orthorhombic CoGeMn by hybrid DFT (HSE06) => magnetic moment 1.43 μB/atom [observed: saturation moment per atom = 1.38 μB (TiNiSi type)]